DFT results

compound, space group, theory, remark, highest Γ-point phonon frequency [cm^-1]
ordered Cd0.5Zn0.5S, No. 122, r2SCAN, without LO-TO splitting, 316